DFT results

[r²SCAN] MgAg3 (Pmmm): a-axis lattice constant = 3.090 Å, length of lattice vector b = 3.899 Å, c = 5.846 Å, ρ_calc = 8.204 g/cc, mean nearest-neighbour (NN) spacing = 2.885 Å